{"compound": "Cu2MgIn2S5 (copper magnesium indium sulfide)", "space_group": "Cm, #8", "method": "vdW-DF-cx", "total magnetic moment per atom [μB/atom]": 0.00}
{"compound": "HfSe5 (hafnium selenide)", "space_group": "Cmcm, #63", "method": "HSE06+D3", "remark": "without scattering by electrons, k-mesh untested", "κL along a at 300 K (HSE06, BTE) [W/m-K]": 6.62, "lattice thermal conductivity along the b axis at 300 K from the Boltzmann transport equation with HSE06 [W/m-K]": 0.97, "κL,c (300 K, BTE, HSE06) [W/m-K]": 2.71, "phonon thermal conductivity in the direction of highest conductivity at 300 K from HSE06 Boltzmann transport calculations [W/m-K]": 6.62, "average lattice thermal conductivity without isotope scattering at 300 K from the Boltzmann transport equation using HSE06 [W/m-K]": 3.50}